First-principles data

According to HSE, PdIn (P213) has a mean atomic volume of 17.9 Å³/atom.

At the GGA-PBEsol level, MnNi5 (P-6m2) shows a K0 of 239 GPa.

At the r²SCAN level, rhombohedral BiAlO3 (R3c) (+2.4% biaxial strain in the (11-20) plane) shows a relative change in the (11-20) interplanar spacing of -0.965 %.

According to GGA-PBEsol, Ba2ZrPbO6 (I4/m) has a calculated Eg (direct) of 2.216 eV.